Computed values

With r²SCAN, we obtain for Ba₃ZnMn₂O₆ (C2) a magnetic moment of 0.00 μB per atom.
With PBE, we obtain for diaspore (aluminium oxyhydroxide) (Pnma) a magnetic moment of 0.00 μB per atom.
With r²SCAN, we obtain for LiCo2BS4 (I-4) a magnetic moment of 0.00 μB per atom.
With HSE06, we obtain for Cs₂Zn₃S₄ (P4₂/mcm) a magnetic moment of 0.00 μB per atom.